According to r²SCAN, an O dangling bond (backed by one Si) with added F near the interface of SiO2 on the polar faces of 4H-SiC (3.3 Å into the amorphous SiO2 from interface 1, the Si face, (0001), of 4H-SiC against SiO2) (remark: one site in one model; the site was built around H, so may be tight; a lower structure may be missing; the passivant doesn't stay bonded at the defect; the defect moves or rebonds away from this site; its depth differs with its charge; not checked against measurements) has a passivation reaction energy referenced to F2 molecules, with the Fermi level at midgap of 4H-SiC (negative = exothermic) of -3.95 eV and a passivation reaction energy (negative if exothermic) from HF, releasing 1/2 H2, Fermi level at mid-gap of 4H-SiC of -1.13 eV. According to PBEsol on rescaled r2SCAN geometries, a free-standing wire, 0.59 nm across and running along [001], of ditungsten nitride (I41/amd, tetragonal) (18 atoms per unit cell, composition W12N6) (remark: functionals differ widely on its moments) has a Fermi-level DOS per atom of 0.299 states/(eV atom). At the ωB97M-V/SMD//B3LYP-D4 level, the first intermediate in the aqueous cleavage of the Si-O bond of Si(OH)3-OB(OH)3⁻ (a cluster model of borosilicate glass) by H2F3⁻ (3 further explicit waters, etchant at 1 mol/L, associative path; at this point: adduct) (remark: continuum solvation is poor at so high a charge) shows a Si(central)–O(leaving) Wiberg index of 0.68, an IAO charge on the central Si atom of 1.89 e, a charge of the departing O atom in the intrinsic atomic orbital basis of -0.91 e and a Wiberg bond order of the new Si–F bond of 0.42. At the r2SCAN ΔSCF on r2SCAN+rVV10 geometries level, a Si atom (in Cl5Si2; bonded to 2 Cl and Si, and to O of the surface) of the adsorbed product of the step O-H* + Si2Cl6 → O-Si(SiCl3)Cl2* + HCl (SiCl3 = trichlorosilyl) on Ge(100)(2×1) with 0.5 ML OH and 0.5 ML H paired on each dimer, with OH confined to one side of the row (0.78 nm⁻² coverage) (remark: not checked against measurements; the product may have lower forms) shows a BE(Si 2p3/2) − BE(Si 2p3/2, Si bonded to 3 Cl and Si in Si2Cl6 gas) of -1.92 eV, a Si 2p3/2 BE shift due to initial-state effects (ref. Si bound to 3 Cl and Si in Si2Cl6 vapour) of -0.66 eV and a relaxation contribution to the Si 2p3/2 chemical shift, referenced to silicon bonded to 3 Cl and one Si in the free Si2Cl6 molecule of -1.26 eV.